Calculated properties

At the HSE06 hybrid DFT level, C_Si near the interface of SiO$_2$ with the polar (0001) and (000-1) faces of 4H-SiC (0.9 Å into the amorphous SiO2 from interface 2, the C face, (000-1), of 4H-SiC against SiO2, at a site bonded to 1 C + 3 O) (remark: one site in one model; one charge is only metastable; this method missed its lab check) shows a (0/-1) charge transition level above the VBM of 4H-SiC of 5.10 eV, a 0/-1 transition level below the CBM of 4H-SiC of -1.97 eV, a (0/-1) charge transition level above the VBM of amorphous SiO$_2$ of 7.42 eV, a trap depth below the conduction band of amorphous SiO$_2$, 0/-1 transition of 0.06 eV, a (0/-2) charge transition level above the VBM of 4H-SiC of 4.47 eV and a 0/-2 transition level below the CBM of 4H-SiC of -1.34 eV.